Computed values

γ-CuBr (F-43m) by revTPSS => harmonic mean of the directional hole effective masses 0.503 m0 [experiment: hole mass = 1.4 m_e (weighted average)]
BaCaZr2O6 (#225) by vdW-DF-cx (remark: doubtful) => harmonic mean of the directional hole effective masses 1.221 m0
cubic perovskite MgSnO3 by GLLB-SC (remark: doubtful) => harmonic mean of the directional hole effective masses 1.450 m0
CsCaH3 (#221), +2% biaxial strain in the (111) plane, other dimensions held by LDA => harmonic mean of the directional hole effective masses 0.734 m0, ΔE vs. the undeformed cell 3.026 meV/atom, mean in-plane stress σ_∥ (positive = tensile) 1.303 GPa
MgZnO2 (Cm), -1.5% uniaxial strain along [100] by LDA => harmonic mean of the directional hole effective masses 0.812 m0, ΔE vs. the undeformed cell 0.989 meV/atom, uniaxial stress (tension positive) -1.734 GPa
LaLuAl2O6 (#121), +3.6% uniaxial strain along [001] by GGA-PBEsol => harmonic mean of the directional hole effective masses 0.916 m0
W3MoO12 (#107), +2.4% biaxial strain in the (001) plane by PW91 (remark: doubtful: the gap is so narrow that the bands may be inverted) => harmonic mean of the directional hole effective masses 1.706 m0
LaY3O6 (R3), +1.2% biaxial strain in the (0001) plane by GGA-PBE => harmonic mean of the directional hole effective masses 1.877 m0
Hf2ZrGeS8 (#111), at 5 GPa by GGA-PBE (remark: doubtful) => harmonic mean of the directional hole effective masses 0.957 m0
MgZn3O4 (#156) by RPBE (remark: doubtful: the differences between the cells may be largely numerical noise or rounding) => harmonic mean of the directional hole effective masses 0.876 m0
TiSi3O8 (#156) by optB88-vdW => harmonic mean of the directional hole effective masses 1.451 m0
Sc2Ge2Te5 (P-3m1) by rVV10 => harmonic mean of the directional hole effective masses 0.806 m0, isotropic shear modulus μ (Hill approximation) 20.80 GPa, aggregate Young's modulus Y (VRH) 52.31 GPa, stiffness matrix element C11 74.89 GPa, stiffness matrix element C12 20.21 GPa
LuBiAl2O6 (#123) by LDA (remark: doubtful) => harmonic mean of the directional hole effective masses 1.021 m0
Ga3InP4 (#156) by GGA-PBEsol => harmonic mean of the directional hole effective masses 0.258 m0
Na2VNbO6 (#225) by vdW-DF (remark: doubtful) => harmonic mean of the directional hole effective masses 1.594 m0
Tl4GeSnF12 (#164) by LDA (remark: doubtful) => harmonic mean of the directional hole effective masses 1.803 m0